Simulation summary

Formula; Symmetry; System; Functional; Remark; Result
monoclinic HfO2; P21/c; Ti on Hf's site next to a vacancy of O, charge -1, spin 1/2, on the O site with 3 Hf at a mean 2.08 Å, about C1 symmetry, nucleus: O with 2 Hf at 2.02 to 2.09 Å and 1 Ti at 2.04 Å, 2.04 Å from the atom with the most spin; hybrid DFT (HSE06); the sign means little, as η is near 1; "quadrupolar coupling constant χ of oxygen-17 0.78 MHz; EFG asymmetry (V_xx − V_yy)/V_zz 0.98"
alpha-quartz SiO₂; P3₂21, #154; N_O–Mg_Si center, charge 0, spin 1/2, about C1 symmetry, nucleus: O with 2 Si at 1.62 to 1.64 Å, 2.71 Å from the atom with the most spin; r2SCAN on HSE06 geometries; -; "quadrupolar coupling constant χ of oxygen-17 -5.63 MHz; local spin population from Voronoi analysis 0.006 electrons"
bixbyite In₂O₃; Ia3̄, #206; Zn_In, charge 0, spin 1/2, on the In site with 6 O at a mean 2.19 Å, about C2 symmetry, nucleus: O with 1 Zn at 2.10 Å and 3 In at 2.22 to 2.42 Å, with the most spin, mean of 2 alike; r2SCAN on HSE06 geometries; a lower, rearranged state exists; "quadrupolar coupling constant χ of oxygen-17 -6.70 MHz; local spin population from Voronoi analysis 0.387 electrons"
corundum (Al₂O₃); -; In_Al, charge -1, spin 1/2, about C3 symmetry, nucleus: O with 4 Al at 1.85 to 1.99 Å, 3.15 Å from the atom with the most spin, mean of 3 alike; r2SCAN on HSE06 geometries; this charge is never the stable one; "quadrupolar coupling constant χ of oxygen-17 2.22 MHz; local spin population from Voronoi analysis 0.006 electrons"